- AgNi4Sn (space group F-43m): MACE-MPA-0 (machine-learned potential) volume 13.5 Å³/atom
- triclinic In₂HgZnF₁₀ (space group No. 2): hybrid DFT (HSE06) calculated band gap 4.24 eV